Calculated properties

| Compound | Space group | System | observed | Functional | Remark | Result |
|---|---|---|---|---|---|---|
| tetragonal Ca5Bi2O2 | #123 | - | - | DFT (r2SCAN) | - | bulk modulus 55 GPa |
| tetragonal Mg2Sc2Pd3Pt9 | #139 | - | - | MS1 | doubtful: it includes the strain energy of another functional's geometry | heat of formation -0.8 eV atom⁻¹ |
| orthorhombic AgCuSbS4 | #74 | neutral antisite Sb on the Cu sublattice, 28 atoms/cell | - | DFT (r2SCAN) | - | mean radial shift ⟨Δr⟩ of the defect's first neighbours (negative if inward) 0.170 Å; maximum change in position of a host atom 0.446 Å |
| triclinic zinc metatitanate (ZnTiO3) | #2 | (100) surface, 9.9 Å thick | bulk ZnTiO3 (R-3): band gap = 3.1 eV | optB86b-vdW | - | theoretical direct band gap 3.272 eV |
| tetragonal Y2O2BrI | #99 | nanosheet, 1 layer thick | - | HSE06+BSE | - | binding energy Eb of the lowest-energy direct exciton 0.795 eV; optical gap (lowest bright exciton) 3.988 eV |
| tetragonal TiMo2 | #139 | (110) surface, 8.8 Å thick | - | MVS | - | density of states within about 0.2 eV of the Fermi energy 0.818 states/eV per atom |
| monoclinic Ba2ZnSn | #11 | (010) surface, 9.6 Å thick | - | DFT (r2SCAN) | - | IP 2.5 eV |
| hexagonal close-packed nickel | - | Cu at a substitutional site, 1/36 substitution | - | r2SCAN+rVV10 | - | density of states within about 0.4 eV of the Fermi energy 1.402 states/eV per atom; electron spin polarization in an energy window around EF -78.14 %; net spin magnetic moment per cell 23.39 μB; highest spin moment of any atom 0.728 μB |